| crystal | symmetry | system | theory | shortest Ta–Ta distance [angstrom] | minimum Ta–Cu nearest-neighbor distance [angstrom] | minimum Ta–Al nearest-neighbor distance [angstrom] | shortest Cu–Cu distance [angstrom] | minimum Cu–Al nearest-neighbor distance [angstrom] | shortest Al–Al distance [angstrom] |
|---|---|---|---|---|---|---|---|---|---|
| copper dialuminide | I4/mcm, no. 140 | random distribution of Ta on the Al sublattice, 4% of Al sites, equivalent to 2.9 per 100 total lattice sites | DFT-PBEsol | 3.32 | 2.63 | 2.63 | 2.35 | 2.43 | 2.61 |